| formula | space group | theory | energy relative to the Pmc21 phase [meV per atom] |
|---|---|---|---|
| BaRuN3 | C2/m | r2SCAN | 21.52 |